Simulation summary

WTa2(001) slab in I4/mmm, 9.8 Å thick film
functional: r2SCAN+SOC
E_surf: 2.9 J m⁻²

Cu2RhSc(100) slab in I4/mmm, 7.3 Å thick film
functional: r2SCAN meta-GGA
E_surf: 1.9 J m⁻²

RuTi3(010) slab in Immm, 4.4 Å thick film
functional: HSEsol
remark: doubtful: it includes the strain energy of another functional's geometry
E_surf: 2.4 J m⁻²

SC16 gallium(III) arsenide(001) slab, 3.5 Å thick film
functional: MS2
remark: doubtful: it includes the strain energy of another functional's geometry
E_surf: 0.4 J m⁻²
measured: GaAs (F-43m): surface energy 0.73 J/m² (single crystal, (110) face, indentation bend fracture)

Mo2WGe6(010) slab in Immm, 16.4 Å thick film
functional: DFT (PBEsol)
E_surf: 1.8 J m⁻²

FePtNi2 in I4/mmm, (100) surface, 7.3 Å film
functional: DFT (PBEsol)
E_surf: 2.5 J m⁻²

In3Yb(111) slab in Pm-3m, 7.9 Å thick film
functional: r2SCAN meta-GGA
E_surf: 0.8 J m⁻²

Ba2SeTe(110) slab in P4/mmm, 16.9 Å thick film
functional: optB86b-vdW
remark: doubtful: it includes the strain energy of another functional's geometry
E_surf: 0.4 J m⁻²

Al4CdAs4Se(11-20) slab in R3m, 4.0 Å thick film
functional: MACE-MPA-0 (machine-learned potential)
E_surf: 0.5 J m⁻²

Ti2Si in P63/mmc, (11-20) surface, 8.8 Å film
functional: DFT (PBEsol)
E_surf: 2.1 J m⁻²

Al5NP3As(010) slab in Imm2, 5.7 Å thick film
functional: HSE06 hybrid DFT
remark: doubtful: it includes the strain energy of another functional's geometry
E_surf: 1.0 J m⁻²

ZrTi4Ir in C2/m, (010) surface, 9.0 Å film
functional: PET-OMat-S (machine-learned potential)
E_surf: 1.6 J m⁻²

Ti in P6/mmm, (10-11) surface, 15.9 Å film
functional: DFT-LDA
remark: doubtful: it includes the strain energy of another functional's geometry
E_surf: 2.3 J m⁻²
measured: Ti (P63/mmc): mean surface energy 1.7 J/m²

lithia (Li2O) in P4_2/mnm, (001) slab, 18.4 Å thick film
functional: DFT-LDA
remark: doubtful: it includes the strain energy of another functional's geometry
E_surf: 1.3 J m⁻²

AlOsMoLi(110) slab in F-43m, 10.6 Å thick film
functional: MACE-MPA-0 (machine-learned potential)
E_surf: 1.9 J m⁻²

SnZnCs2Te4(100) slab in I-42m, 18.0 Å thick film
functional: PET-MAD-S 1.6 (machine-learned potential)
E_surf: 0.2 J m⁻²